SrAcRh (Pmmn)
functional: rev-vdW-DF2
formation enthalpy: -0.44 eV per atom

FePd13 (#12)
functional: DFT (r2SCAN)
site magnetic moment (max.): 3.54 μB
μ_0M: 0.44 T
magnitude of the spin polarisation P at the Fermi energy: 63 %
energy gain of the FM state over the most stable alternative spin configuration: 129 meV per magnetic atom